Simulation summary

## MgGa6Al3 (P21/m)
DFT (r2SCAN) results
resistivity times mean free path along worst axis: 10.0 ×10⁻¹⁶ Ω m²

## YAg6Ge2 (P4/mmm)
DFT (r2SCAN) results
resistivity times mean free path along worst axis: 17.1 ×10⁻¹⁶ Ω m²

## La3Ni2Ga3 (P-62m)
DFT (r2SCAN) results
resistivity times mean free path along worst axis: 30.8 ×10⁻¹⁶ Ω m²

## ZrNiSiP (P4/nmm)
DFT (r2SCAN) results
resistivity times mean free path along worst axis: 46.3 ×10⁻¹⁶ Ω m²
spin polarisation of current: 13 %

## BaAg4In6 (P-6m2)
DFT (r2SCAN) results
resistivity times mean free path along worst axis: 22.5 ×10⁻¹⁶ Ω m²

## CaAg9Sn2 (R-3m)
DFT (r2SCAN) results
resistivity times mean free path along worst axis: 18.9 ×10⁻¹⁶ Ω m²

## AgNiPdO4 (Imma)
r²SCAN+U results
resistivity times mean free path along worst axis: 154 ×10⁻¹⁶ Ω m²
spin polarisation of current: 100 %

## Mg4Pd15Te (P4/mmm)
DFT (r2SCAN) results
resistivity times mean free path along worst axis: 20.7 ×10⁻¹⁶ Ω m²

## Ta12Sn3As (Pmmm)
DFT (r2SCAN) results
resistivity times mean free path along worst axis: 15.8 ×10⁻¹⁶ Ω m²

## La2Pd3GaSi4 (P-4m2)
DFT (r2SCAN) results
resistivity times mean free path along worst axis: 46.8 ×10⁻¹⁶ Ω m²

## Ta6Nb5Rh (Immm)
DFT (r2SCAN) results
resistivity times mean free path along worst axis: 9.21 ×10⁻¹⁶ Ω m²

## Fe5Ni4 (I4/mmm)
DFT (r2SCAN) results
resistivity times mean free path along worst axis: 11.2 ×10⁻¹⁶ Ω m²
spin polarisation of current: 83 %